elementary step *CH3NH → *CH3N + *H on the Si/Ti-terminated (131) facet of TiSi2 (C54 structure, a < b < c) | r2SCAN+rVV10//rev-vdW-DF2 (remark: not checked against measurements) | reaction energy for separately adsorbed reactants and products: -0.41 eV
*CH3C(CH)CH2 → *CH2C(CH)CH2 + *H over Ru(10-15) | r2SCAN+rVV10//rev-vdW-DF2 (remark: not checked against measurements) | reaction energy for separately adsorbed reactants and products: -0.75 eV
α-cristobalite SiO2(101) with 4.9 single silanols per nm², band of the O-H stretch of weakly hydrogen-bonded OH bonded to Si (3 modes per cell) at the reacting site before the step O-H* + Hf(OMe)4 → O-Hf(OMe)3* + MeOH, 1.6 nm² cell | rev-vdW-DF2 (remark: such values missed their lab check in r2SCAN+rVV10) | harmonic vibrational frequency (intensity-weighted average): 3538 cm⁻¹
RhAl (rhodium aluminide) (Pm-3m, no. 221), interstitial H atom (H_i), most stable position, H coordination: 2 Rh, H source: H2(g) | r2SCAN+rVV10 on rescaled r2SCAN geometries (remark: not checked against measurements) | heat of solution without zero-point correction: 1.40 eV | zero-point-corrected dissolution energy (zero-point term from r²SCAN): 1.44 eV
adsorbate-free Co(0001), C atom (in C4H9S; bonded to 2 H and 2 C; one of 2 alike) of reacted BuSH (split into C4H9S (on Co) and H (on Co)), surface concentration Γ = 1.19 nm⁻² | r2SCAN+rVV10 (remark: other products may be lower) | bond distance R(C–H): 1.10 Å | bond distance R(C–C): 1.52 Å | height h above the top non-H atom of the adsorbate-free slab: 3.6 Å
clean molybdenum (110) surface, reaction MoO2Cl2 → MoOCl2* + O* at a full inhibitor layer of N,N-dimethylaniline (bound by PhNMe2 → C8H10N* + ½ H2; 2.0 per nm²), cell footprint 1.54 nm², gas pressure set to 10 Pa | transition-state theory on rev-vdW-DF2//r2SCAN+rVV10 (remark: not checked against measurements; an unconfirmed saddle; with estimated vibrations) | Arrhenius activation energy Ea with the adsorbed state as initial state, T = 400 °C: 0.61 eV | lg(k/s⁻¹) for the reaction starting from the adsorbed state, 400 °C: 8.7 | log10(k_rev/s⁻¹) at 400 °C: 12.2 | base-10 logarithm of the per-site forward rate in s⁻¹ at 400 °C, assuming no reverse reaction: 4.2
monoclinic gallium sesquioxide, Mg-on-Ga substitution next to an O vacancy defect (MgGa–VO), charge 0, spin 1/2, on the O site with 3 Ga at a mean 1.91 Å and the Ga site with 6 O at a mean 2.00 Å, about C1 symmetry, nucleus: O with 3 Ga at 1.84 to 1.95 Å, 1.85 Å from the atom with the most spin | r2SCAN on HSE06 geometries (remark: this charge is never the stable one; in a test radical the isotropic part was over 25% off the all-electron value) | isotropic ¹⁷O HFCC: -51.6 MHz | electron–nuclear dipolar coupling constant T for ¹⁷O (A∥ = A_iso + 2T): -10.7 MHz
beta-trisilicon tetranitride (P63/m, no. 176), Ag-on-Si substitution (AgSi) | DD-RSH-CAM (remark: less sure for a partly filled d or f shell) | charge-state transition level (+1/0) referenced to the VBM: 0.67 eV | charge-state transition level (+1/0) under the CBM: 6.21 eV | charge-state transition level (0/-1) referenced to the VBM: 1.53 eV | charge-state transition level (0/-1) under the CBM: 5.35 eV | charge-state transition level (-1/-2) referenced to the VBM: 2.41 eV | charge-state transition level (-1/-2) under the CBM: 4.47 eV
rhombohedral aluminium trifluoride, S-on-F substitution (SF) | DD-RSH-CAM (remark: the host's gap may be too wide; this method missed its lab check) | charge-state transition level (+2/+1) referenced to the VBM: 5.47 eV | charge-state transition level (+2/+1) under the CBM: 10.05 eV | charge-state transition level (+1/0) referenced to the VBM: 6.96 eV | charge-state transition level (+1/0) under the CBM: 8.56 eV | charge-state transition level (0/-1) referenced to the VBM: 9.77 eV | charge-state transition level (0/-1) under the CBM: 5.75 eV
P42/nmc-phase Hf0.5Zr0.5O2 with 3.12% La and 3.12% Al cation substitution, compensated by vacancies on 1.56% of the O sites, zero pressure, one Hf15Zr15LaAlO63 SQS | HSE (remark: not checked against measurements; the tetragonal cell is distorted, and is tetragonal only on average) | computed Eg (counting any defect levels): 5.65 eV
ZnInGaO4 (IGZO) (R3m, no. 160), interstitial Mn atom (Mn_i) | r2SCAN with HSE06 band edges (remark: a lower state may be missing; a further charge may be stable) | lowest stable net charge: 1 e
iPrOH adsorbed on Ge(100)-(2×1), with one Cl on each dimer atom, associative (non-dissociative) adsorption at 0.78 nm⁻² | ωB97M-V//r2SCAN+rVV10 (remark: not checked against measurements) | binding energy to the surface (negative if bound): -0.48 eV
fourth transition state in the aqueous cleavage of the Si-O bond of SiH2(OH)-OSiH3 (a cluster model of hydrogen silsesquioxane) by HF with H3O⁺, 3 further explicit waters, etchant at 1 mol/L, its parts already together, associative path; at this point: Si-O breaks | B3LYP-D4/C-PCM | Si(central)–O(leaving) bond length: 2.572 Å | modulus of the imaginary frequency ωi: 71 cm⁻¹
a parallel bilayer of WSe2 in AbA AbA stacking, under a vertical pressure of 0.5 GPa, sites lettered from the bottom, anions in capitals | DFT-LDA (remark: not checked against measurements) | GSFE (enthalpy) w.r.t. AbA BcB stacking: 89.28 meV per unit cell | vdW gap d_vdW (atomic plane to atomic plane): 3.711 Å
reaction in which HO2⁻ in water oxidizes the silicon–silicon bond of the Si model cluster Si(OH)3-SiH3, 1 further explicit water, etchant at 1 mol/L, multistep oxidation | PBE0-D3(BJ)/SMD//B3LYP-D4 (remark: this method missed its lab check; the change with temperature is unreliable; with so few waters the separated reactants lie too high, so the etchant seems too reactive) | log10 k (Eyring, per bond, k in s⁻¹, 80 °C, 1 M etchant): 9.2
gaseous AsMe2(NCO), name: (isocyanato)dimethylarsine | ωB97X-D3(BJ) | Hirshfeld charge of the arsenic atom: 0.30 e | Hirshfeld charge q(CH3) of each methyl ligand: -0.03 e | Hirshfeld charge on the isocyanato ligand: -0.24 e